formula  case  theory  remark  result
α-cristobalite SiO<sub>2</sub>(101) with 4.9 Q³ silanols/nm²  O atom (in C3H11AlNO3; bonded to 2 O) of the adsorbed product of the step O-AlH2(NMe3)* + O3 → O-AlH(NMe3)(OOOH)* (earlier: AlH3(NMe3) binds at O-H and loses H as H2), θ = 0.61 nm⁻²  r²SCAN ΔSCF on r²SCAN+rVV10 geometries  not checked against measurements; the product may have lower forms; less sure, as electrons probably drifted into a level that the hole pulls down  core-level O 1s binding-energy shift (relative to O bonded to 2 O in gaseous O3) -5.65 eV; final-state (screening) part of the O 1s shift (relative to O bonded to 2 O in gaseous O3) -1.82 eV
hydroxylated m-HfO<sub>2</sub>(-111) (2.3 terminal OH nm⁻², 2.3 bridging OH nm⁻²)  reaction O-H* + GeF4 → O-GeF3* + HF (first ligand exchange), slab area 1.31 nm² per cell  HSE06-D3(BJ)//r²SCAN+rVV10  not checked against measurements; other bonds change too  adsorption energy before reaction (negative if bound) -2.85 eV